Calculated properties

Formula & Symmetry & Case & Method & Surface energy σ [J m⁻²] \\
\hline
ordered Hf0.5Ti0.5O2(100) surface & I-4m2 & 5.9 Å film & PBE & 0.73 \\